DFT results

Crystal	Space group	Case	Functional	Proportion of heat-carrying phonon scattering due to four-phonon interactions in an r2SCAN BTE calculation at 300 K [%]	r2SCAN BTE mean free path Λ_50 at 50% thermal conductivity accumulation at 300 K [nm]
InC₃Te	#166	temperature: 300	r2SCAN+rVV10	7.0	143.2
Tb₄Ga₂O₉	#14	temperature: 300	r2SCAN meta-GGA	21.0	28.7